Computed values

When L12 Cu3Pd in Pm-3m, no. 221 (biaxially strained by +1% in the (111) plane) is calculated with r2SCAN+SOC, the near-Fermi-level density of states (DOS, window half-width ≈ 0.2 eV) is 0.347 states/eV per atom, the mean Fermi velocity ⟨vF⟩ is 6.815 10⁵ m/s, the strain energy Es is 2.290 meV per atom and the average of the two in-plane principal stresses (tension taken as positive) is 2.800 GPa.